First-principles data

Q: What does PET-OMat-S (machine-learned potential) give for AuPtTi₂ (space group P4/mmm, #123)?
A: The minimum optical phonon frequency ω_min at the Γ point (imaginary modes negative) is 69.85 cm⁻¹.